First-principles data

Crystal, Space group, Case, Functional, Remark, Result
gas-phase reaction RuCl3 → RuCl2 + Cl, -, -, rev-vdW-DF2//PBE0-D3(BJ), not checked against measurements; spin-orbit coupling is treated only roughly, enthalpy change for the reaction at 298 K 298.8 kJ mol⁻¹
Si(111):H (1 H per top Si), -, "etch step (*Si)SiF3 + HF(g) + H2O(g) → *SiH + H2O(g) + SiF4(g) (HF breaking the last Si-Si back bond, with H2O as the proton's relay), supercell cross-section 1.15 nm²", HSE06-D3(BJ)//r²SCAN+rVV10, not checked against measurements, "total binding energy of the two coadsorbed reactants relative to the free molecules and surface (negative if bound) -0.74 eV; ΔE_rxn with reactants and products at infinite separation -0.97 eV; reaction energy ΔEr (free reactants to adsorbed products, desorption excluded) -1.32 eV; energy required to desorb both gaseous products 0.36 eV"
bare ruthenium(0001), -, "reaction HfI4 → HfI4* (between the inhibitors) at a full inhibitor layer of bis(dimethylamino)dimethylsilane (bound by SiMe2(NMe2)2 → SiC6H17N2* + ½ H2; 1.9 per nm²), supercell area 1.57 nm², p_gas = 10 Pa", transition-state theory on r²SCAN+rVV10, "not checked against measurements; from a constrained structure, not a true saddle; the inhibitors move aside, over an unknown barrier; the top may be a constrained point on the way into the layer; with estimated vibrations", "base-10 logarithm of the per-site net rate in s⁻¹ at 150 °C, assuming no competing reactions -1.2; base-10 logarithm of the per-site net rate in s⁻¹ at 250 °C, assuming no competing reactions -1.2; base-10 logarithm of the per-site net rate in s⁻¹ at 350 °C, assuming no competing reactions -1.2"
Os, P63/mmc, "slip by 1/3[-12-10] on (10-10), under 2% tensile biaxial strain in the plane", DFT-r2SCAN, not checked against measurements, "unstable stacking fault energy γ_usf with relaxation only normal to the slip plane 1708 mJ/m²; fraction of the full slip at which the generalized stacking fault energy peaks, relaxed only along the normal 0.44; ideal shear strength (atoms relaxed only normal to the slip plane) 24.40 GPa"
amorphous Si₃N₄ with surface densities of 4.3 NH₂ and 4.3 NH per nm², -, "methanesulfonic acid adsorbed, simulation cell cross-section 1.16 nm²", optB88-vdW//r²SCAN+rVV10, not checked against measurements; one patch of a glass that a learned potential made; the slab has a lower form, "adsorption energy for molecular (undissociated) adsorption, negative if favorable -1.09 eV"
an extra F atom in amorphous Ta4N5, -, "mean over cells, without zero-point energy", DFT-r2SCAN, "not checked against measurements; a most stable site has a host atom moved to another place, and a lower one may have been missed; a learned potential made the glass", energy change per atom on dissolving from F₂ gas into the most stable site -4.45 eV
the gas-phase dissociative ionization e⁻ + SOF2 → SF2 + O⁺ + 2 e⁻, -, -, CCSD(T)//ωB97X-D3(BJ), not checked against measurements, reaction threshold energy from thermochemistry at 0 K 18.99 eV
hydroxylated m-ZrO₂(1̄11) with 4.5 × 10¹⁴ bridging OH/cm², -, "reaction [C5H7O2]* + MoO2Cl2 → Cl* + [C5H7O2]MoO2Cl* at a full inhibitor layer of acetylacetone (enol) (bound by Hacac + OH* → C5H7O2* + H2O; 3.0 per nm²), less one molecule per cell,, simulation cell cross-section 1.33 nm²", r²SCAN+rVV10, the reference layer relaxed to a lower form, length of the reacting Mo–O bond in the transition-state structure 2.13 Å; length of the reacting Cl–Zr bond in the transition-state structure 2.60 Å; length of the reacting Mo–Cl bond in the transition-state structure 3.11 Å
LaB6, Pm-3m, r2SCAN structure, r²SCAN + spin-orbit coupling + Boltzmann transport with a constant mean free path, the same calculation in r2SCAN missed its lab check, apparent carrier concentration from the magnitude of the mean Hall coefficient at 295 K 4.21 ×10²² cm⁻³; μH(295 K) per nm of mean free path 0.899 cm²/(V s)
clean GaN(101̄0) surface, -, "reaction Si (adatom) + Ga (top layer) → Si (top layer) + Ga (adatom) (incorporation of an adatom), periodic surface cell, 1.32 nm²", RPBE//r²SCAN+rVV10, not checked against measurements, ΔE of incorporation (negative = energetically favorable) -1.75 eV
"MeCHO adsorbed on Co(0001), with a full layer of H in fcc hollows", -, "coverage 1.19 per nm², intact", r²SCAN+rVV10, "at best metastable, as a reacted form is lower in r2SCAN+rVV10", "net QTAIM charge of the adsorbate -0.02 e; change in surface work function due to the adsorbate -0.28 eV; adsorbate magnetic moment, Hirshfeld spin analysis, magnitude 0.00 μ_B"
amorphous In-Ga-Zn oxide (In:Ga:Zn = 1:1:2), -, "Zn atom (neighbours O at 1.89, 1.91 and 1.98 Å; H at 1.67 Å; nearest metal Zn at 3.06 Å; 1.67 Å from the defect) at interstitial H (charge -1; as H on metal; nearest metals Zn at 1.7 Å, In at 1.9 Å, Zn at 2.7 Å, Ga at 2.9 Å and Zn at 3.4 Å)", LAK on r²SCAN geometries, such values missed their lab check; a learned potential made the glass; usually not the lowest form at this charge; includes a lasting rearrangement of the glass, ⁶⁷Zn quadrupolar coupling constant C_Q 34.5 MHz; η (EFG) 0.73